compound	symmetry	case	method	remark	maximum zone-center phonon frequency (no LO-TO splitting) [cm⁻¹]
CdHgZn2Se4	Cm	-1% uniaxial strain along [100]	Stillinger-Weber (force field)	without LO-TO splitting	317
cubic CsK2As	Fm-3m, no. 225	-	r2SCAN	without LO-TO splitting	118